Computed values

[HSE06 on r²SCAN geometries] a-InGaZnO4 obtained at a quenching rate of 3 K ps⁻¹, O atom (bonded to 2 In, 1 Ga and 1 Zn; 2.74 Å from the defect) at an O vacancy (charge 0; the missing O was bonded to 1 In, 1 Ga and 1 Zn; nearest metals Ga at 1.5 Å, Zn at 1.8 Å, In at 1.8 Å, In at 3.4 Å and Zn at 3.4 Å) (remark: such values missed their lab check; a learned potential made the glass): C_Q(¹⁷O) = 4.91 MHz
[HSE06 on r²SCAN geometries] In-Ga-Zn oxide (amorphous, 2:1:3 metal atomic ratio), O atom (bonded to 2 In and 2 Zn at 1.90 to 2.25 Å), non-defective cell, melt-quench realization 1 (remark: such values missed their lab check; a learned potential made the glass): C_Q(¹⁷O) = 1.40 MHz
[DFT-r2SCAN] In-Ga-Zn oxide (amorphous, 3:1:2 metal atomic ratio), O atom (bonded to 1 In, 1 Ga and 2 Zn; 2.96 Å from the defect) at interstitial H (charge -1; as H on metal; nearest metals Zn at 1.6 Å, In at 2.1 Å, Zn at 2.6 Å, Zn at 2.7 Å and Zn at 3.1 Å) (remark: such values missed their lab check; a learned potential made the glass; usually not the lowest form at this charge): C_Q(¹⁷O) = -2.77 MHz, quadrupolar asymmetry = 0.46
[HSE06 on r²SCAN geometries] amorphous In-Zn oxide (In:Zn = 5:1), O atom (bonded to 4 In; 2.99 Å from the defect) at an O vacancy (charge 0; the missing O was bonded to 3 In and 1 Zn; nearest metals In at 1.8 Å, Zn at 2.4 Å, In at 2.6 Å, In at 2.7 Å and In at 3.0 Å) (remark: such values missed their lab check; a learned potential made the glass; it may ionize in a larger cell): C_Q(¹⁷O) = -3.51 MHz
[DFT-r2SCAN] In-Ga-Zn oxide (amorphous, 5:1:6 metal atomic ratio), O atom (bonded to 1 In and 3 Zn at 1.95 to 2.20 Å), non-defective cell, melt-quench realization 4 (remark: such values missed their lab check; a learned potential made the glass): C_Q(¹⁷O) = 3.95 MHz, quadrupolar asymmetry = 0.64
[DFT-r2SCAN] In-Ga-Zn oxide (amorphous, 1:4:1 metal atomic ratio), O atom (bonded to 1 In, 2 Ga and 1 Zn; 3.95 Å from the defect) at interstitial H (charge +1; as a hydroxyl; nearest metals In at 2.5 Å, In at 2.7 Å, Ga at 3.0 Å, In at 3.2 Å and In at 3.3 Å) (remark: such values missed their lab check; a learned potential made the glass): C_Q(¹⁷O) = 2.29 MHz, quadrupolar asymmetry = 0.26
[HSE06 on r²SCAN geometries] In-Ga-Zn oxide (amorphous, 2:1:2 metal atomic ratio), O atom (bonded to 2 In, 1 Ga and 1 Zn; 3.40 Å from the defect) at interstitial H (charge -1; as a hydroxyl; nearest metals Ga at 2.3 Å, In at 2.4 Å, Zn at 2.7 Å, In at 2.7 Å and Zn at 2.8 Å) (remark: such values missed their lab check; a learned potential made the glass; it may ionize in a larger cell; metals trap two of the electrons, and in HSE06 such forms are almost never as stable as charge +1; the sign means little, as η is near 1): C_Q(¹⁷O) = 1.20 MHz
[DFT-r2SCAN] In-Ga-Zn oxide (amorphous, 2:1:1 metal atomic ratio), O atom (bonded to 3 In; 3.04 Å from the defect) at interstitial H (charge -1; as H on metal; nearest metals In at 1.9 Å, In at 1.9 Å, In at 2.9 Å, Zn at 3.3 Å and Ga at 3.4 Å) (remark: such values missed their lab check; a learned potential made the glass; usually not the lowest form at this charge): C_Q(¹⁷O) = 4.11 MHz, quadrupolar asymmetry = 0.22
[LAK on r²SCAN geometries] amorphous Ga-Zn oxide (Ga:Zn = 1:1), O atom (bonded to 2 Ga and 1 Zn at 1.85 to 1.95 Å) (the lower in coupling of 2 such), defect-free, quenched sample 1 (remark: such values missed their lab check; a learned potential made the glass): C_Q(¹⁷O) = -2.92 MHz
[HSE06 on r²SCAN geometries] amorphous In-Ga-Zn oxide (In:Ga:Zn = 1:3:6), O atom (bonded to 1 In, 1 Ga and 2 Zn at 1.85 to 2.24 Å), defect-free, quenched sample 2 (remark: such values missed their lab check; a learned potential made the glass): C_Q(¹⁷O) = -2.16 MHz
[r²SCAN with semicore states] In-Ga-Zn oxide (amorphous, 1:1:4 metal atomic ratio), O atom (bonded to 1 In and 3 Zn at 1.96 to 2.10 Å), non-defective cell, melt-quench realization 3 (remark: such values missed their lab check; a learned potential made the glass): C_Q(¹⁷O) = -3.27 MHz
[LAK on r²SCAN geometries] amorphous gallium zinc oxide with an atomic Ga:Zn ratio of 2:1, O atom (bonded to 2 Ga and 1 Zn at 1.83 to 1.95 Å), non-defective cell, melt-quench realization 1 (remark: such values missed their lab check; a learned potential made the glass): C_Q(¹⁷O) = 5.11 MHz
[HSE06 on r²SCAN geometries] amorphous gallium zinc oxide with an atomic Ga:Zn ratio of 1:5, O atom (bonded to 4 Zn; 3.55 Å from the defect) at interstitial H (charge -1; as a hydroxyl; nearest metals Zn at 2.5 Å, Zn at 2.6 Å, Zn at 2.7 Å, Zn at 3.0 Å and Zn at 3.0 Å) (remark: such values missed their lab check; a learned potential made the glass; it may ionize in a larger cell; metals trap two of the electrons, and in HSE06 such forms are almost never as stable as charge +1): C_Q(¹⁷O) = 2.87 MHz
[HSE06 on r²SCAN geometries] amorphous Ga-Zn oxide (Ga:Zn = 5:1), O atom (bonded to 3 Ga; 2.67 Å from the defect) at an O vacancy (charge +2; the missing O was bonded to 1 Ga and 2 Zn; nearest metals Ga at 2.3 Å, Zn at 2.9 Å, Ga at 2.9 Å, Zn at 2.9 Å and Ga at 3.3 Å) (remark: such values missed their lab check; a learned potential made the glass): C_Q(¹⁷O) = 7.12 MHz
[LAK on r²SCAN geometries] In-Ga-Zn oxide (amorphous, 2:2:1 metal atomic ratio), O atom (bonded to 2 In and 2 Ga at 1.95 to 2.29 Å), non-defective cell, melt-quench realization 7 (remark: such values missed their lab check; a learned potential made the glass): C_Q(¹⁷O) = 3.24 MHz
[HSE06 on r²SCAN geometries] In-Ga-Zn oxide (amorphous, 1:1:2 metal atomic ratio), O atom (bonded to 1 In, 1 Ga and 1 Zn at 1.82 to 2.11 Å), non-defective cell, melt-quench realization 4 (remark: such values missed their lab check; a learned potential made the glass): C_Q(¹⁷O) = 5.30 MHz
[HSE06 on r²SCAN geometries] amorphous indium zinc oxide with an atomic In:Zn ratio of 1:3, O atom (bonded to 4 Zn; 3.45 Å from the defect) at an O vacancy holding one H (charge -1; as H on metal; the missing O was bonded to 1 In and 3 Zn; nearest metals Zn at 1.9 Å, Zn at 2.0 Å, Zn at 2.1 Å, In at 2.1 Å and Zn at 3.0 Å) (remark: such values missed their lab check; a learned potential made the glass; it may ionize in a larger cell; metals trap two of the electrons, and in HSE06 such forms are almost never as stable as charge +1): C_Q(¹⁷O) = 2.42 MHz
[DFT-r2SCAN] In-Ga-Zn oxide (amorphous, 1:3:2 metal atomic ratio), O atom (bonded to 1 In, 1 Ga and 1 Zn; 2.19 Å from the defect) at interstitial H (charge +1; as a hydroxyl; nearest metals Ga at 2.3 Å, Zn at 2.7 Å, In at 2.7 Å, Ga at 2.9 Å and In at 2.9 Å) (remark: such values missed their lab check; a learned potential made the glass): C_Q(¹⁷O) = 4.91 MHz, quadrupolar asymmetry = 0.09
[HSE06 on r²SCAN geometries] amorphous indium gallium oxide with an atomic In:Ga ratio of 1:5, O atom (bonded to 3 Ga at 1.84 to 1.97 Å), non-defective cell, melt-quench realization 2 (remark: such values missed their lab check; a learned potential made the glass): C_Q(¹⁷O) = 5.36 MHz
[DFT-r2SCAN] a-In2O3, O atom (bonded to 3 In; 3.41 Å from the defect) at interstitial H (charge -1; as a hydroxyl; nearest metals In at 2.2 Å, In at 2.4 Å, In at 2.5 Å, In at 3.0 Å and In at 3.4 Å) (remark: such values missed their lab check; a learned potential made the glass; it may ionize in a larger cell; metals trap two of the electrons, and in HSE06 such forms are almost never as stable as charge +1): C_Q(¹⁷O) = 5.24 MHz, quadrupolar asymmetry = 0.62
[r²SCAN with semicore states] In-Ga-Zn oxide (amorphous, 4:2:3 metal atomic ratio), O atom (bonded to 4 Zn at 1.91 to 1.97 Å), non-defective cell, melt-quench realization 2 (remark: such values missed their lab check; a learned potential made the glass): C_Q(¹⁷O) = -1.75 MHz
[LAK on r²SCAN geometries] In-Ga-Zn oxide (amorphous, 3:1:1 metal atomic ratio), O atom (bonded to 1 In and 2 Ga; 3.60 Å from the defect) at an O vacancy (charge +2; the missing O was bonded to 3 In and 1 Ga; nearest metals Ga at 2.1 Å, In at 2.5 Å, In at 2.5 Å, In at 2.7 Å and In at 3.3 Å) (remark: such values missed their lab check; a learned potential made the glass): C_Q(¹⁷O) = 4.54 MHz